cobalt disilicide (CoSi2) in Fm-3m, free-standing 1.24 nm thick (100) film, 9 atomic layers, both faces Si-terminated, with 7.1 N atoms/nm² adsorbed in an ordered layer on the top face, 300 K, current along [011] / RPBE on rescaled r2SCAN geometries (remark: not checked against measurements) / ballistic conductance per width: 8.77 G₀/nm / ballistic conductance per cross-sectional area: 0.541 ×10¹⁵ S/m² / ratio to the bulk's ballistic conductance per area: 0.690 / ratio to the bulk's conductivity (at the same constant relaxation time): 0.585 / ratio to the clean film's ballistic conductance (along the same crystal direction): 0.634
molybdenum phosphide (MoP) in P-6m2, free-standing 0.84 nm thick (10-10) film, 6 atomic layers, unlike faces with the top one P-terminated, with 9.7 H atoms/nm² adsorbed in an ordered layer on the top face, 300 K, current along [0001] / r²SCAN (remark: not checked against measurements) / ballistic conductance per width (Fermi level shifted by -0.2 eV): 6.75 G₀/nm / ballistic conductance per width (Fermi level shifted by -0.1 eV): 7.93 G₀/nm / ballistic conductance per width (Fermi level shifted by +0.1 eV): 7.01 G₀/nm / ballistic conductance per width (Fermi level shifted by +0.2 eV): 5.92 G₀/nm
molybdenum (Mo) in Im-3m, free-standing 0.22 nm thick (110) film, 1 atomic layer, 300 K, current along [001] / PBEsol + non-self-consistent spin-orbit coupling on rescaled r2SCAN geometries (remark: not checked against measurements; the relaxation wasn't fully converged; functionals differ widely on its moments) / ballistic conductance per width (Fermi level shifted by -0.2 eV): 10.0 G₀/nm / ballistic conductance per width (Fermi level shifted by -0.1 eV): 10.5 G₀/nm / ballistic conductance per width (Fermi level shifted by +0.1 eV): 11.1 G₀/nm / ballistic conductance per width (Fermi level shifted by +0.2 eV): 10.8 G₀/nm
tungsten carbide (WC) in P-6m2, free-standing 1.77 nm thick (10-10) film, 14 atomic layers, unlike faces with the top one C-terminated, 300 K, current along [0001] / r²SCAN (remark: not checked against measurements; magnetic here, unlike the bulk, perhaps spuriously; functionals differ widely on its moments; another spin state competes) / ballistic conductance per width (Fermi level shifted by -0.2 eV): 11.5 G₀/nm / ballistic conductance per width (Fermi level shifted by -0.1 eV): 11.0 G₀/nm / ballistic conductance per width (Fermi level shifted by +0.1 eV): 10.0 G₀/nm / ballistic conductance per width (Fermi level shifted by +0.2 eV): 10.3 G₀/nm
W in Im-3m, free-standing 1.12 nm thick (110) film, 5 atomic layers, 300 K, current along [001] / PBEsol on rescaled r2SCAN geometries (remark: not checked against measurements) / ballistic conductance per width (Fermi level shifted by -0.2 eV): 16.2 G₀/nm / ballistic conductance per width (Fermi level shifted by -0.1 eV): 16.7 G₀/nm / ballistic conductance per width (Fermi level shifted by +0.1 eV): 20.1 G₀/nm / ballistic conductance per width (Fermi level shifted by +0.2 eV): 21.2 G₀/nm
rhodium (Rh) in Fm-3m, free-standing 1.1 nm thick (111) film, 5 atomic layers, with 8 O atoms/nm² adsorbed in an ordered layer on the top face, 300 K, current along [1-21] / PBEsol on rescaled r2SCAN geometries (remark: not checked against measurements; functionals differ widely on its moments) / ballistic conductance per width (Fermi level shifted by -0.2 eV): 22.2 G₀/nm / ballistic conductance per width (Fermi level shifted by -0.1 eV): 23.7 G₀/nm / ballistic conductance per width (Fermi level shifted by +0.1 eV): 21.1 G₀/nm / ballistic conductance per width (Fermi level shifted by +0.2 eV): 20.9 G₀/nm
nickel monoaluminide (NiAl) in Pm-3m, free-standing 0.61 nm thick (110) film, 3 atomic layers, 300 K, current along [001] / r²SCAN (remark: not checked against measurements) / ballistic conductance per width (Fermi level shifted by -0.2 eV): 7.80 G₀/nm / ballistic conductance per width (Fermi level shifted by -0.1 eV): 8.30 G₀/nm / ballistic conductance per width (Fermi level shifted by +0.1 eV): 9.70 G₀/nm / ballistic conductance per width (Fermi level shifted by +0.2 eV): 8.90 G₀/nm
ruthenium aluminide (RuAl) in Pm-3m, free-standing 0.63 nm thick (110) film, 3 atomic layers, with 7.9 H atoms/nm² adsorbed in an ordered layer on the top face, 300 K, current along [1-10] / RPBE on rescaled r2SCAN geometries (remark: not checked against measurements; functionals differ widely on its moments) / ballistic conductance per width: 6.08 G₀/nm / ballistic conductance per cross-sectional area: 0.735 ×10¹⁵ S/m² / ratio to the bulk's ballistic conductance per area: 0.554 / ratio to the bulk's conductivity (at the same constant relaxation time): 0.428 / ratio to the clean film's ballistic conductance (along the same crystal direction): 0.840
copper (Cu) in Fm-3m, free-standing 0.51 nm thick (110) film, 4 atomic layers, 300 K, current along [1-10] / PBEsol on rescaled r2SCAN geometries (remark: not checked against measurements) / ballistic conductance per width (Fermi level shifted by -0.2 eV): 8.44 G₀/nm / ballistic conductance per width (Fermi level shifted by -0.1 eV): 8.75 G₀/nm / ballistic conductance per width (Fermi level shifted by +0.1 eV): 9.23 G₀/nm / ballistic conductance per width (Fermi level shifted by +0.2 eV): 9.48 G₀/nm
IrAl in Pm-3m, free-standing 2.33 nm thick (110) film, 11 atomic layers, 300 K, current along [001] / PBEsol on rescaled r2SCAN geometries (remark: not checked against measurements) / ballistic conductance per width (Fermi level shifted by -0.2 eV): 15.0 G₀/nm / ballistic conductance per width (Fermi level shifted by -0.1 eV): 13.8 G₀/nm / ballistic conductance per width (Fermi level shifted by +0.1 eV): 13.0 G₀/nm / ballistic conductance per width (Fermi level shifted by +0.2 eV): 13.3 G₀/nm
iridium (Ir) in Fm-3m, free-standing 1.35 nm thick (100) film, 7 atomic layers, 300 K, current along [011] / PBEsol + non-self-consistent spin-orbit coupling on rescaled r2SCAN geometries (remark: not checked against measurements) / ballistic conductance per width: 24.6 G₀/nm / ballistic conductance per cross-sectional area: 1.42 ×10¹⁵ S/m² / ratio to the bulk's ballistic conductance per area: 0.732 / ratio to the bulk's conductivity (at the same constant relaxation time): 0.574
aluminum (Al) in Fm-3m, free-standing 1.15 nm thick (111) film, 5 atomic layers, with 7.3 H atoms/nm² adsorbed in an ordered layer on the top face, 300 K, current along [10-1] / r²SCAN (remark: not checked against measurements; the adsorbed layer is unstable against desorbing as molecules) / ballistic conductance per width: 15.3 G₀/nm / ballistic conductance per cross-sectional area: 1.03 ×10¹⁵ S/m² / ratio to the bulk's ballistic conductance per area: 0.749 / ratio to the bulk's conductivity (at the same constant relaxation time): 0.506 / ratio to the clean film's ballistic conductance (along the same crystal direction): 0.745
gold (Au) in Fm-3m, free-standing 4.05 nm thick (111) film, 17 atomic layers, 300 K, current along [10-1] / RPBE on rescaled r2SCAN geometries (remark: not checked against measurements) / ballistic conductance per width (Fermi level shifted by -0.2 eV): 44.7 G₀/nm / ballistic conductance per width (Fermi level shifted by -0.1 eV): 45.1 G₀/nm / ballistic conductance per width (Fermi level shifted by +0.1 eV): 46.2 G₀/nm / ballistic conductance per width (Fermi level shifted by +0.2 eV): 46.6 G₀/nm
cobalt monosilicide (CoSi) in P2_13, free-standing 1.1 nm thick (100) film, 20 atomic layers, both faces Co/Si-terminated and cut 0.87 Å above the next Co/Si layer, with 5.2 O atoms/nm² adsorbed in an ordered layer on the top face, 300 K, current along the more conductive in-plane <100> axis / RPBE on rescaled r2SCAN geometries (remark: not checked against measurements; another spin state competes) / ballistic conductance per width: 3.07 G₀/nm / ballistic conductance per cross-sectional area: 0.213 ×10¹⁵ S/m² / ratio to the bulk's ballistic conductance per area: 2.83 / ratio to the bulk's conductivity (at the same constant relaxation time): 2.10 / share of the ballistic conductance in the majority spin channel: 59 %
scandium trialuminide (Al3Sc) in Pm-3m, free-standing 1.84 nm thick (100) film, 9 atomic layers, both faces Al-terminated, 300 K, current along [011] / RPBE on rescaled r2SCAN geometries (remark: not checked against measurements) / ballistic conductance per width: 11.4 G₀/nm / ballistic conductance per cross-sectional area: 0.475 ×10¹⁵ S/m² / ratio to the bulk's ballistic conductance per area: 0.846 / ratio to the bulk's conductivity (at the same constant relaxation time): 0.871
titanium disilicide (TiSi2) in Fddd, free-standing 1.24 nm thick (010) film, with a the shortest axis and c the longest, 18 atomic layers, both faces Si-terminated and cut 0.72 Å above the next Ti layer, 300 K, current along [100] / r²SCAN (remark: not checked against measurements) / ballistic conductance per width: 9.23 G₀/nm / ballistic conductance per cross-sectional area: 0.579 ×10¹⁵ S/m² / ratio to the bulk's ballistic conductance per area: 0.865 / ratio to the bulk's conductivity (at the same constant relaxation time): 0.621
TiN in Fm-3m, free-standing 0.75 nm thick (110) film, 5 atomic layers, 300 K, current along [001] / RPBE on rescaled r2SCAN geometries (remark: not checked against measurements) / ballistic conductance per width (Fermi level shifted by -0.2 eV): 8.40 G₀/nm / ballistic conductance per width (Fermi level shifted by -0.1 eV): 7.94 G₀/nm / ballistic conductance per width (Fermi level shifted by +0.1 eV): 8.81 G₀/nm / ballistic conductance per width (Fermi level shifted by +0.2 eV): 10.6 G₀/nm
niobium arsenide (NbAs) in I4_1md, free-standing 1.77 nm thick (001) film, 12 atomic layers, unlike faces with the top one Nb-terminated, with 8.3 O atoms/nm² adsorbed in an ordered layer on the top face, 300 K, current along the more conductive in-plane <100> axis / RPBE on rescaled r2SCAN geometries (remark: not checked against measurements) / ballistic conductance per width: 5.46 G₀/nm / ballistic conductance per cross-sectional area: 0.238 ×10¹⁵ S/m² / ratio to the bulk's ballistic conductance per area: 4.44 / ratio to the bulk's conductivity (at the same constant relaxation time): 4.06 / ratio to the clean film's ballistic conductance (along the same crystal direction): 0.882
tantalum arsenide (TaAs) in I4_1md, free-standing 0.59 nm thick (001) film, 4 atomic layers, unlike faces with the top one Ta-terminated, 300 K, current along the more conductive in-plane <100> axis / r²SCAN (remark: not checked against measurements; magnetic here, unlike the bulk, perhaps spuriously) / ballistic conductance per width (Fermi level shifted by -0.2 eV): 6.04 G₀/nm / ballistic conductance per width (Fermi level shifted by -0.1 eV): 4.95 G₀/nm / ballistic conductance per width (Fermi level shifted by +0.1 eV): 4.28 G₀/nm / ballistic conductance per width (Fermi level shifted by +0.2 eV): 4.29 G₀/nm
tungsten disilicide (WSi2) in I4/mmm, free-standing 1.14 nm thick (110) film, 5 atomic layers, 300 K, current along [1-10] / PBEsol + non-self-consistent spin-orbit coupling on rescaled r2SCAN geometries (remark: not checked against measurements) / ballistic conductance per width (Fermi level shifted by -0.2 eV): 6.41 G₀/nm / ballistic conductance per width (Fermi level shifted by -0.1 eV): 6.50 G₀/nm / ballistic conductance per width (Fermi level shifted by +0.1 eV): 6.84 G₀/nm / ballistic conductance per width (Fermi level shifted by +0.2 eV): 7.20 G₀/nm
rhodium aluminide (RhAl) in Pm-3m, free-standing 0.63 nm thick (110) film, 3 atomic layers, with 8 Cl atoms/nm² adsorbed in an ordered layer on the top face, 300 K, current along [001] / RPBE on rescaled r2SCAN geometries (remark: not checked against measurements; the adsorbed atoms are so close that they probably repel and overlap) / ballistic conductance per width: 5.57 G₀/nm / ballistic conductance per cross-sectional area: 0.674 ×10¹⁵ S/m² / ratio to the bulk's ballistic conductance per area: 1.41 / ratio to the bulk's conductivity (at the same constant relaxation time): 1.07 / ratio to the clean film's ballistic conductance (along the same crystal direction): 0.848
silver (Ag) in Fm-3m, free-standing 0.73 nm thick (110) film, 5 atomic layers, 300 K, current along [1-10] / PBEsol on rescaled r2SCAN geometries (remark: not checked against measurements) / ballistic conductance per width: 9.07 G₀/nm / ballistic conductance per cross-sectional area: 0.981 ×10¹⁵ S/m² / ratio to the bulk's ballistic conductance per area: 1.06 / ratio to the bulk's conductivity (at the same constant relaxation time): 1.03
ruthenium (Ru) in P6_3/mmc, free-standing 0.94 nm thick (10-10) film, 8 atomic layers, both faces Ru-terminated and cut 0.78 Å above the next layer, 300 K, current along [1-210] / RPBE on rescaled r2SCAN geometries (remark: not checked against measurements; functionals differ widely on its moments) / ballistic conductance per width: 16.2 G₀/nm / ballistic conductance per cross-sectional area: 1.33 ×10¹⁵ S/m² / ratio to the bulk's ballistic conductance per area: 0.926 / ratio to the bulk's conductivity (at the same constant relaxation time): 0.665 / share of the ballistic conductance in the majority spin channel: 50 %
platinum (Pt) in Fm-3m, free-standing 0.69 nm thick (110) film, 5 atomic layers, 300 K, current along [001] / RPBE on rescaled PBEsol geometries (remark: not checked against measurements) / ballistic conductance per width: 16.1 G₀/nm / ballistic conductance per cross-sectional area: 1.77 ×10¹⁵ S/m² / ratio to the bulk's ballistic conductance per area: 0.861 / ratio to the bulk's conductivity (at the same constant relaxation time): 0.645